formula & symmetry & theory & elastic constant C44 [GPa] & Poisson's ratio (Hill average) & Vickers hardness (empirical estimate) [GPa] & longitudinal speed of sound in a polycrystal [km/s] & transverse speed of sound in a polycrystal [km/s] & elastic Debye temperature [K] \\
\hline
rhombohedral Al$_4$InSb$_5$ & R3m, #160 & PET-OMAD-S (machine-learned potential) & 23.45 & 0.269 & 4.080 & 4.320 & 2.429 & 258.5 \\